First-principles data

formula, space group, system, functional, remark, "site preference energy (by which it's more stable than H off-centre on a vacant Mo site, with any replaced atom going to the bulk) [eV]"
Mo, Im-3m, "H_i, 108-atom host supercell", DFT (r2SCAN), not checked against measurements, 2.04